Simulation summary

| Crystal | Case | Theory | Remark | Result |
|---|---|---|---|---|
| alpha-quartz SiO2 | Si-site Bi (Bi_{Si}), 0 charge state, S = 1/2, symmetry close to C1 | DFT-HSE06 | - | integrated spin density summed over all Bi sites 0.23 electrons; integrated spin density summed over all O sites 0.76 electrons; integrated spin density summed over all Si sites 0.01 electrons |
| zircon-type ZrSiO4 | oxygen divacancy (V_{O}–V_{O}), charge -1, spin 1/2, about C2 symmetry, nucleus: Zr with 6 O at 2.23 to 2.32 Å, with the most spin | DFT-HSE06 | this charge is never the stable one | spin density integrated over the atom's Voronoi cell 0.743 electrons; s-orbital spin population in the atom's PAW sphere 0.055 electrons; N_p↑ − N_p↓ in the atom's PAW sphere -0.002 electrons; d contribution to the site's PAW-sphere spin magnetisation 0.505 electrons; atomic f spin population ρ_f (PAW sphere) 0.001 electrons |
| anatase TiO2 with 4 V for Ti and 1 Ti vacancy in 12 formula units | lowest arrangement found, stress-free, space group P1, the ideal anatase cell's axes a ≤ b, single domain at 0 K and fixed strain | DFT-PBEsol | the same calculation in r2SCAN+rVV10 missed its lab check; the cell is polar, so this may be a frozen ferroelectric's response | mean static relative permittivity 51.8; static dielectric constant along a 77.8; zero-frequency dielectric constant for E ∥ b 49.5; static dielectric tensor component ε_cc 28.2 |
| amorphous oxide of Ga and Zn in the atomic ratio 1:1 | Ga atom (bonded to 4 O at 1.79 to 1.89 Å), melt-quench model no. 3, without defects | HSE06 on r2SCAN geometries | such values missed their lab check; a learned potential made the glass | NQCC C_Q for Ga-71 -12.5 MHz |
| interstitial O near the interface of SiO2 on Si3N4 | 0.5 Å into the amorphous SiO2 from interface 2, bonded to 2 Si at charge +2, bonded to 2 Si at charge -2 | DFT-HSE06 | one site in one model; this method missed its lab check | isotropic 14N hyperfine splitting constant of the atom bearing the most spin density, in the +1 charge state 21.2 MHz |
| gaseous GeOI2 | name: diiodooxogermanium | binary-encounter-Bethe (BEB) theory on G0W0 levels//ωB97X-D3(BJ) | not checked against measurements | electron-impact total ionization cross section (TICS) at 100 eV 13.9 Å²; electron-impact total ionization cross section (TICS) at 200 eV 10.4 Å²; electron-impact total ionization cross section (TICS) at 500 eV 5.88 Å²; electron-impact total ionization cross section (TICS) at 1000 eV 3.50 Å² |
| H-covered GaN(0001)-2×2 with N adatoms | neutral P atom on N's site, 1.05 nm² cell | rev-vdW-DF2//r2SCAN+rVV10 | r2SCAN+rVV10 missed its lab check | ΔE_seg(6→adatom), negative = favourable -2.23 eV; energy change on moving the atom from the sixth layer to the second layer -2.78 eV; segregation energy to the 4th atomic layer from the 6th (negative = energetically favored) -0.23 eV |
| clean molybdenum (110) surface | ordered monolayer of the amine C6H7N (R-NH2 → RNH2*, R = phenyl), molecules packed at 3.58 per nm², 1 to a cell | BEEF-vdW on rev-vdW-DF2 geometries | not checked against measurements; a ring has leant over, and binds through its carbons | SAM formation energy per molecule vs the unfunctionalized surface and gas-phase precursor (negative if exothermic) -0.46 eV |
| hydroxylated monoclinic HfO2(-111) with 2.3 terminal and 2.3 bridging OH/nm² | reaction O-SiH2(NHtBu)* + H2O → O-SiH2(OH)* + tBuNH2 (co-reactant's ligand exchange; following O-H* + SiH2(NHtBu)2 → O-SiH2(NHtBu)* + tBuNH2; the grafted Si is bonded to two O of the surface), cell cross-section 1.31 nm² parallel to the surface | rev-vdW-DF2//r2SCAN+rVV10 | r2SCAN+rVV10 missed its lab check on barriers; a higher saddle may lie on the way; the barrier may be largely the molecule's release from another site | activation energy from the adsorbed state 1.89 eV; relative energy of the transition state (zero = separated reactants) 0.67 eV |
| amorphous indium gallium zinc oxide with an atomic ratio of In:Ga:Zn = 1:1:2 | O atom (of a hydroxyl; neighbours Zn at 1.99 Å (which has 4 O), In at 2.27 Å (6 O), In at 2.36 Å (6 O); H at 0.967 Å; 0.97 Å from the defect) at interstitial H (charge +1; as a hydroxyl; nearest metals Zn at 2.4 Å, In at 2.6 Å, In at 2.7 Å, Zn at 2.9 Å and Zn at 3.0 Å), convolved with a 1 eV broadening function, energies calibrated on the observed peak of ZnO | r2SCAN with half a core hole | not checked against measurements; a learned potential made the glass | O K-edge XANES peak height (absolute cross section, peak 1 of 4) 0.99 Mb; σ_abs at O K-edge peak 2 of 4 0.95 Mb; maximum cross-section of the 3rd of 4 peaks in the O K-edge absorption spectrum 0.93 Mb; photoabsorption cross-section σ at O K-edge peak 4 of 4 0.50 Mb |
| aqueous reaction H2F2O2Si2 (SMILES F[Si]1(F)O[SiH2]O1) + H3PO4 → SiF2(OSiH2OH)(OP(O)(OH)2) | 1 M undissociated species in pure water, implicit solvent only | r2SCAN-D4/SMD//B3LYP-D4 | checked against only a few measurements | Gibbs free energy change for the reaction at 25 °C -97.5 kJ mol⁻¹ |
| hydrogen interstitial defect in amorphous In-Ga-Sn oxide of metal composition In:Ga:Sn = 4:1:1 | mean over O sites with In2Ga1Sn1 coordination | DFT-r2SCAN | a learned potential made the glass; not checked against measurements | energy relative to the mean O site, charge state +1 0.32 eV |
| Re diffusion along the [1-210] symmetric tilt boundary with a (10-11) boundary plane in hcp Ru | - | RPBE | the same calculation in r2SCAN missed its lab check | solute segregation energy from the preferred site in bulk ruthenium (negative for binding) -0.06 eV |
| Si | Li–Au defect pair (Li_{i}–Au_{Si}), charge +1, spin 3/2, about C3v symmetry, nucleus: Si with 4 Si at 2.34 to 2.40 Å and 1 Li at 2.45 Å, 4.02 Å from the atom with the most spin, mean of 3 alike | PBEsol on HSE06 geometries | the ground state is unsure | spin density integrated over the atom's Voronoi cell 0.043 electrons |
| Si–N bond cleavage in the silicon nitride cluster model Si(NH2)F2-NHSiH3 by HF with HCl in aqueous solution | associative mechanism, 3 additional explicit waters, preformed etchant complex at 1 mol/L | r2SCAN-D4/SMD//B3LYP-D4 | this method missed its lab check; probably overstates the barrier, as another protonated group would leave first; ωB97M-V's Si-N barriers are far below those from measured etch rates | Gibbs energy of activation at 25 °C taken as the largest increase from the reactants or any preceding minimum 55.0 kJ mol⁻¹; decadic logarithm of the Eyring–Polanyi rate per bond in s⁻¹ at 25 °C with the pre-formed etchant complex at 1 mol dm⁻³ 3.2 |
| EtOH adsorbed on β-Si3N4(0001) with 6.0 Si-H and 6.0 NH per nm² | coverage 0.67 per nm², intact | ωB97M-V//r2SCAN+rVV10 | not checked against measurements | adsorption energy (negative if bound) -0.55 eV |